First-principles data

We ran rVV10 on TiMoTe4 [P-6m2] and found that its volume is 27.6 Å³/atom.

We ran MACE-MPA-0 (machine-learned potential) on ordered In0.5Ga0.5AlO3 [Cm] and found that its bulk modulus is 141 GPa.

We ran Buckingham (force field) on anatase (TiO2) (ε_biax = -2% in the (110) plane) and found that its energy relative to the unstrained cell is 5.909 meV/atom and its mean in-plane stress, positive in tension is -4.245 GPa.

When MnCoPdNi [Pmm2] is calculated with DFT (PBEsol), the net moment is 1.53 μB/atom.